DFT results

We ran hybrid DFT (HSE06) on ZnK₂CsH₅ (I4/mcm, no. 140) and found that its calculated minimum direct energy gap is 4.00 eV and its calculated band gap with SOC is 3.95 eV.
When Al₃RuY (Pm-3m, no. 221) is calculated with DFT (r2SCAN), the ΔHf is -0.6 eV atom⁻¹.
We ran r²SCAN+U on MgIn2VF6 (Fm-3m) and found that its calculated minimum direct energy gap is 1.76 eV.
We ran r²SCAN+rVV10 on CsCu2IBrCl (P21/m) and found that its electron effective mass is 0.40 mₑ.
We ran DFT (r2SCAN) on PbTl₈ (I4/mmm, no. 139) and found that its mean atomic volume is 30 Å^3/atom.
When Pa₂LuO₆ (Immm, no. 71) is calculated with DFT (r2SCAN), the number of electrons in occupied 5d states per Lu atom is 1.1, the occupied Lu 5d band center relative to the Fermi level is -6.28 eV, the number of electrons in occupied 4f states per Lu atom is 14, the occupied Lu 4f band center relative to the Fermi level is -5.48 eV, the number of electrons in occupied 6d states per Pa atom is 1.4 and the occupied Pa 6d band center relative to the Fermi level is -6.87 eV.
We ran DFT (r2SCAN) on PdCaSrBa₂ (P4/mmm, no. 123) and found that its Fermi-level density of states is 0.78 per eV per atom.
We ran DFT (r2SCAN) on Ca2IrCu (P4/mmm) and found that its bandwidth of hyperbolic dispersion is 0.00 eV and its mean interband ε″ (800–2500 nm) is 37.